Na3Ba3As2Bi [P-62m] (at 4.5 GPa) was studied in PBEsol, where its m_h* (harmonic average over directions) equals 0.198 m0.
Within rev-vdW-DF2, B2PN [No. 38] (remark: doubtful: the gap is so narrow that the bands may be inverted) is found to have a m_h* (harmonic average over directions) of 0.547 m0.
Ga4Au4TeSe7 [No. 6] was studied in PBEsol, where its m_h* (harmonic average over directions) equals 0.454 m0.
Pb4TaNbO9 [P3c1] was studied in PBEsol, where its m_h* (harmonic average over directions) equals 0.671 m0.
Within HLE16, Mg2Pb3S3Se2 [Imm2] is found to have a m_h* (harmonic average over directions) of 0.359 m0.
Within r2SCAN+D3(BJ), C5H6N2O5 [No. 2] (P = 1 GPa) is found to have a m_h* (harmonic average over directions) of 2.054 m0.
Within TASK, Au3La3Sb2AsH3 [No. 146] is found to have a m_h* (harmonic average over directions) of 0.164 m0.
Within LAK, ScMgNO [No. 57] (remark: doubtful) is found to have a m_h* (harmonic average over directions) of 0.530 m0.
Al3Ga4As7 [No. 146] was studied in SOGGA, where its m_h* (harmonic average over directions) equals 0.153 m0.
Bi2Te3O10 [C2/c] was studied in r²SCAN, where its m_h* (harmonic average over directions) equals 1.730 m0.
Within mTASK, Mg3Hg2Se5 [I-4m2] is found to have a m_h* (harmonic average over directions) of 0.585 m0.
zinc-blende cadmium selenide (uniaxial [111] strain of +2.25%) was studied in r²SCAN, where its m_h* (harmonic average over directions) equals 0.233 m0, its total energy per atom referenced to zero strain equals 2.523 meV/atom and its stress along the uniaxial loading direction (positive for tension) equals 1.366 GPa. Experimentally, unstrained CdSe (P63mc) has a hole mass of 0.6 m_e (density-of-states).
Within PBEsol, Li2BaO2 [No. 141] is found to have a m_h* (harmonic average over directions) of 1.086 m0.
Within HLE17, 3R-MoSe2 [R3m] (+2% uniaxial strain along [0001], other dimensions held) is found to have a m_h* (harmonic average over directions) of 1.206 m0. As measured, MoSe2 (phase not stated) has a hole mass of 0.67 m_e (monolayer, spin-resolved, lighter of two spin-split valence bands).
Within vdW-DF-cx, KTlZn2P2 [P-3m1] is found to have a m_h* (harmonic average over directions) of 0.346 m0.
Within HISS, C13H10N4O5 [No. 5] (P = 1 GPa) (remark: doubtful) is found to have a m_h* (harmonic average over directions) of 2.757 m0.
Ga2MgGeO6 [No. 146] was studied in rSCAN, where its m_h* (harmonic average over directions) equals 1.742 m0.
Within PBEsol, defect chalcopyrite CdAl2Se4 [I-4] (-0.8% biaxial strain in the (001) plane) is found to have a m_h* (harmonic average over directions) of 0.385 m0, a total energy per atom referenced to zero strain of 0.472 meV/atom and an average of the two in-plane principal stresses (tension taken as positive) of -0.335 GPa.
Within r2SCAN+D3(BJ), C6H10N4O [P-1] (at 0.5 GPa) (remark: doubtful: two programs disagree under rVV10) is found to have a m_h* (harmonic average over directions) of 4.878 m0.
Within r2SCAN+D3(BJ), C8H6N2O2S4 [No. 2] (P = 1 GPa) (remark: doubtful: the cell isn't fully relaxed) is found to have a m_h* (harmonic average over directions) of 0.666 m0.
Na2ZnSiSe4 [I-4] was studied in r²SCAN, where its m_h* (harmonic average over directions) equals 0.588 m0.
Within r2SCAN+D3(BJ), As4Se5 [No. 11] is found to have a m_h* (harmonic average over directions) of 0.888 m0.
Within EV93, Cu2Rb2STe [No. 38] (remark: doubtful) is found to have a m_h* (harmonic average over directions) of 0.720 m0.
Within PBEsol, SrPbF6 (strontium hexafluoroplumbate) [No. 148] (remark: doubtful) is found to have a m_h* (harmonic average over directions) of 5.845 m0.
Ag3K2Br5 [No. 12] was studied in r²SCAN (remark: doubtful), where its m_h* (harmonic average over directions) equals 1.818 m0.
Pb3GeS3Se [R3m] was studied in r²SCAN, where its m_h* (harmonic average over directions) equals 0.151 m0.
Au3NO3Se [No. 161] was studied in HLE17, where its m_h* (harmonic average over directions) equals 1.315 m0.
Within LDA, HfSn2S4Se2 [Cm] is found to have a m_h* (harmonic average over directions) of 0.421 m0.
Within SCAN+rVV10, AlIrTaLi [No. 216] is found to have a m_h* (harmonic average over directions) of 0.266 m0.
TlBiF6 [R-3] was studied in TM, where its m_h* (harmonic average over directions) equals 4.309 m0.
Within PBEsol, Zn2LuSbO6 [No. 146] is found to have a m_h* (harmonic average over directions) of 2.461 m0, a shear modulus (VRH average) of 69.48 GPa, a polycrystalline Young's modulus (Hill) of 182.8 GPa, an elastic stiffness coefficient c11 of 284.3 GPa and an elastic stiffness coefficient c12 of 139.1 GPa.
Al2Ga3P4Sb [No. 44] (+4.5% (001) biaxial strain, out-of-plane dimension fixed) was studied in PBEsol (remark: doubtful), where its m_h* (harmonic average over directions) equals 0.192 m0.